DFT results

Calculations on cubic perovskite F3KMn (ε_biax = +2% in the (001) plane, all other strains zero) with BLYP yield a calculated bandgap energy of 2.62 eV.
With PBEsol, we obtain for cubic CdCu (Pm-3m, No. 221) ((001)-plane biaxial strain: +1%) an electronic density of states near the Fermi level (within about 0.2 eV) of 0.257 states/eV per atom, an average Fermi velocity of 14.01 10⁵ m/s and an avg. in-plane stress (+ = tension) of 0.686 GPa.
With MACE-MPA-0 (machine-learned potential), we obtain for orthorhombic AuCuSn8 (C222, No. 21) (-2% strain applied along the [100] axis) a strain-induced change in total energy of 1.233 meV atom⁻¹ and a uniaxial tensile stress (negative in compression) of -0.771 GPa.
With HSEsol, we obtain for a sheet of SnGeO2 an electron affinity of 2.32 eV.
With PBEsol, we obtain for monoclinic AlAsGa3P3 (Cm, No. 8) a ΔH_f of -0.42 eV/atom.
With PBEsol, we obtain for Zr3Ti3In2C2 (P-4m2) (+1.5% biaxial strain in the (001) plane) an electronic density of states near the Fermi level (within about 0.2 eV) of 0.678 states/eV per atom, a strain-induced change in total energy of 7.378 meV atom⁻¹ and an avg. in-plane stress (+ = tension) of 4.580 GPa.
With LDA, we obtain for YPbPO (P4/mmm) an electronic density of states near the Fermi level (within about 0.2 eV) of 0.202 states/eV per atom and an average Fermi velocity of 5.556 10⁵ m/s.
With PBE+U, we obtain for tetragonal AgLi2MnO3 (P42/mnm, No. 136) a ΔH_f of -1.60 eV/atom.
With r2SCAN, we obtain for rhombohedral GeNi4Si3 (R3, No. 146) ((0001)-plane biaxial strain: +2.4%) an average volume per atom of 11.8 Å3/atom.
With vdW-DF-C09, we obtain for hexagonal Mg2Ni (P6222, No. 180) an electronic density of states near the Fermi level (within about 0.4 eV) of 0.511 states/eV per atom.
Calculations on rock-salt BaSe with GW (G₀W₀@PBE) yield a calculated bandgap energy of 3.14 eV. When BaSe (Fm-3m) is measured, the band gap is 3.42 eV (NaCl type, single crystal, 2 K, indirect, X conduction band to Γ valence band).
With PBEsol, we obtain for monoclinic Al3Ga5N8 (Cm, No. 8) (+1% strain applied along the [001] axis) a lattice constant a of 10.27 angstrom, a cell length b of 6.295 angstrom, a c lattice constant of 7.562 angstrom, a mass density of 5.075 g/cm3, an avg. NN distance r_NN of 1.916 angstrom and a distance from gallium to the closest atom in its first coordination shell of 1.931 angstrom.
With PW91, we obtain for alpha-CsSnI3 (Pm-3m) (-0.8% uniaxial strain along [001]) a calculated lowest direct bandgap of 0.436 eV.
Calculations on trigonal Ag3Fe2MnO6 (P-3m1, No. 164) with r2SCAN yield a maximum site-projected spin moment of 4.150 μB.
Calculations on orthorhombic CoCsF6Mn (Imma, No. 74) with PBE+U yield a net spin moment of 0.78 μB/atom.
Calculations on orthorhombic Co3Fe2Pt (Cmmm, No. 65) with EAM (force field) yield an average volume per atom of 11.4 Å3/atom.